DFT results

Task: estimate the DFT-HSE06 result for Y4Ir7Pb6 [Im-3m] (uniaxial [001] strain of +1%).
Answer: atomic volume 20.4 Å^3/atom

Q: What does DFT-PBEsol give for NaRbLa2O4 [P-6m2] (remark: without LO-TO splitting)?
A: The highest Γ-point phonon frequency is 436 cm⁻¹.

Q: What does DFT-PBEsol give for AgTePSe [R3m]?
A: The calculated energy gap is 0.17 eV.

Task: estimate the optB88-vdW result for B4NP2As [P3m1] (under 10 GPa).
Answer: atomic volume 10.4 Å^3/atom

Task: estimate the DFT-r2SCAN result for Y3Sc3Al2N8 [R3m] (-1.5% uniaxial strain along [1-100]).
Answer: E(ε) − E(0) 2.419 meV per atom and longitudinal stress in uniaxial tension (+) or compression (−) -4.458 GPa

Task: estimate the DFT-PBEsol result for In2Al6Sb5As3 [P3m1].
Answer: atomic volume 28.1 Å^3/atom

Task: estimate the DFT-PBEsol result for Zr3Ta2AlC2 [P3m1].
Answer: DOS near EF (about ±0.2 eV) 0.643 states/eV per atom

Task: estimate the GAM result for Sr3Zr2Se7 [I4/mmm] (constrained to the Sr3Ru2Se7 lattice).
Answer: DOS near EF (about ±0.4 eV) 0.146 states/eV per atom